Calculations on an AgS2O6F2(010) slab (space group P21/c) (half a layer of F termination above O, half a layer of O, S, S, O, O, 2 O (out of 3 O), half a layer of F and 2 Ag) with DFT-r2SCAN yield a vertical relaxation of surface fluorine (negative towards the centre of the slab) of -0.14 angstrom.
Calculations on an antiperovskite AgMn3N(110) slab (space group Pm-3m) (half a layer of MnAgN termination above 2 Mn) with DFT-r2SCAN yield a vertical relaxation of surface manganese (negative towards the centre of the slab) of 0.07 angstrom, a vertical relaxation of surface nitrogen (negative towards the centre of the slab) of -0.06 angstrom and a vertical relaxation of surface silver (negative towards the centre of the slab) of -0.14 angstrom.
Calculations on a Hg3Li(10-10) slab (space group P63/mmc) (LiHg termination above 2 Hg) with DFT-r2SCAN yield a vertical relaxation of surface lithium (negative towards the centre of the slab) of -0.33 angstrom and a vertical relaxation of surface mercury (negative towards the centre of the slab) of -0.03 angstrom.
With r2SCAN+rVV10, we obtain for an AlY5Te4(110) slab (space group I4/m) (Te termination above Y and Te) a vertical relaxation of surface tellurium (negative towards the centre of the slab) of 0.16 angstrom.
Calculations on an Al2Y(110) slab (space group Fd-3m) (half a layer of Al termination above YAl) with DFT-r2SCAN yield a vertical relaxation of surface aluminum (negative towards the centre of the slab) of -0.19 angstrom.
Calculations on the (111) surface of TlMoO2(PO4) (space group Fddd) (ending in O over O and TlO) with DFT-r2SCAN yield a vertical relaxation of surface oxygen (negative towards the centre of the slab) of 0.06 angstrom.
With DFT-r2SCAN, we obtain for a Cd2MgS3(100) slab (space group Cmc21) (CdS termination above MgS) a vertical relaxation of surface sulfur (negative towards the centre of the slab) of 0.12 angstrom and a vertical relaxation of surface cadmium (negative towards the centre of the slab) of -0.45 angstrom.
Calculations on a Ru2ScSr6O12(100) slab (space group C2/m) (half a layer of O termination above O) with DFT-r2SCAN yield a vertical relaxation of surface oxygen (negative towards the centre of the slab) of -0.31 angstrom.
With DFT-r2SCAN, we obtain for the (010) surface of Ca2SnO4 (space group Pbam) (ending in O over Ca) a vertical relaxation of surface oxygen (negative towards the centre of the slab) of -0.09 angstrom.
Calculations on the (111) surface of Tb2CuGe4O12 (space group P-1) (ending in GeO over O) with DFT-r2SCAN yield a vertical relaxation of surface germanium (negative towards the centre of the slab) of -0.46 angstrom and a vertical relaxation of surface oxygen (negative towards the centre of the slab) of -0.26 angstrom.
With DFT-r2SCAN, we obtain for a Nb2Y5O12(11-2) slab (space group C2/m) (O termination above NbO4, O and 2 Y) a vertical relaxation of surface oxygen (negative towards the centre of the slab) of -0.13 angstrom.
With r2SCAN+rVV10, we obtain for a Ba3P2(111) slab (space group Ia-3) (3 Ba termination above 3 Ba and 3 Ba) a vertical relaxation of surface barium (negative towards the centre of the slab) of -0.09 angstrom.
With r2SCAN+rVV10, we obtain for a Ca3PI3(100) slab (space group I4132) (Ca termination above CaPI3) a vertical relaxation of surface calcium (negative towards the centre of the slab) of -0.19 angstrom.
Calculations on a Mn3Cs2Te4(010) slab (space group Ibam) (Mn termination above CsTe2) with r2SCAN+rVV10 yield a vertical relaxation of surface manganese (negative towards the centre of the slab) of -2.85 angstrom.
With DFT-r2SCAN, we obtain for an AlAgGe2O6(110) slab (space group C2/c) (half a layer of O termination above half a layer of O and Ag) a vertical relaxation of surface oxygen (negative towards the centre of the slab) of -0.27 angstrom.
Calculations on a Co2NbB(010) slab (space group P21/c) (2 Co termination above NbB) with DFT-r2SCAN yield a vertical relaxation of surface cobalt (negative towards the centre of the slab) of -0.09 angstrom.
With DFT-r2SCAN, we obtain for the (011) surface of Zr3GaC (space group Cmcm) (ending in Zr over Zr and Zr) a vertical relaxation of surface zirconium (negative towards the centre of the slab) of -0.20 angstrom.
With DFT-r2SCAN, we obtain for the (001) surface of CoNi5 (space group C2/m) (ending in half a plane of Ni over Ni, Ni and Co) a vertical relaxation of surface nickel (negative towards the centre of the slab) of -0.13 angstrom.
With DFT-r2SCAN, we obtain for the (001) surface of HfAu (space group P4/nmm) (ending in Au over Hf) a vertical relaxation of surface gold (negative towards the centre of the slab) of 0.01 angstrom.
With r2SCAN+rVV10, we obtain for a La3P2Te(10-10) slab (space group P-3m1) (half a layer of LaTe termination above LaP) a vertical relaxation of surface tellurium (negative towards the centre of the slab) of 0.16 angstrom and a vertical relaxation of surface lanthanum (negative towards the centre of the slab) of -0.31 angstrom.
With DFT-r2SCAN, we obtain for a L21 AlTaNi2(110) slab (AlTaNi2 termination above AlTaNi2) a vertical relaxation of surface nickel (negative towards the centre of the slab) of -0.15 angstrom, a vertical relaxation of surface tantalum (negative towards the centre of the slab) of 0.03 angstrom and a vertical relaxation of surface aluminum (negative towards the centre of the slab) of 0.01 angstrom.
With DFT-r2SCAN, we obtain for a ZrMgN2(101) slab (space group I41/amd) (MgN termination above ZrN) a vertical relaxation of surface nitrogen (negative towards the centre of the slab) of -0.10 angstrom and a vertical relaxation of surface magnesium (negative towards the centre of the slab) of -0.19 angstrom.
With r2SCAN+U, we obtain for a Ni3Fe4P6O24(01-1) slab (space group P-1) (O (out of NiO2) termination above NiO (out of NiO2) and PO2) a vertical relaxation of surface oxygen (negative towards the centre of the slab) of -0.06 angstrom.
With DFT-r2SCAN, we obtain for a Sn4Mn4La3(100) slab (space group Immm) (Sn4Mn4La3 termination above Sn4Mn4La3) a vertical relaxation of surface manganese (negative towards the centre of the slab) of -0.10 angstrom and a vertical relaxation of surface tin (negative towards the centre of the slab) of 0.07 angstrom.
Calculations on the (0001) surface of Zr2Al4C5 (space group R-3m) (ending in Al over C) with DFT-r2SCAN yield a vertical relaxation of surface aluminum (negative towards the centre of the slab) of -0.10 angstrom.
With DFT-r2SCAN, we obtain for the (001) surface of LaRhAl6 (space group P4/mmm) (ending in half a plane of La over Al) a vertical relaxation of surface lanthanum (negative towards the centre of the slab) of -0.39 angstrom.
With DFT-r2SCAN, we obtain for a FeCa2N2(20-1) slab (space group C2/m) (Ca termination above CaN2) a vertical relaxation of surface calcium (negative towards the centre of the slab) of 0.06 angstrom.
Calculations on a stannite SnBeCu2S4(001) slab (half a layer of Cu termination above 2 S) with DFT-r2SCAN yield a vertical relaxation of surface copper (negative towards the centre of the slab) of -0.97 angstrom.
Calculations on a CaC2-type BaO2(001) slab (O termination above Ba) with DFT-r2SCAN yield a vertical relaxation of surface oxygen (negative towards the centre of the slab) of 0.00 angstrom.
With DFT-r2SCAN, we obtain for the (010) surface of Na3Ca2BiO6 (space group Fddd) (ending in O over Na3Ca2BiO4) a vertical relaxation of surface oxygen (negative towards the centre of the slab) of -0.15 angstrom.
With DFT-r2SCAN, we obtain for a Cr4YC4(110) slab (space group I4/m) (half a layer of Y termination above C) a vertical relaxation of surface yttrium (negative towards the centre of the slab) of -0.25 angstrom.
Calculations on the (101) surface of CaHf2Rh3 (space group P4/mmm) (ending in Hf over Rh) with DFT-r2SCAN yield a vertical relaxation of surface hafnium (negative towards the centre of the slab) of -0.19 angstrom.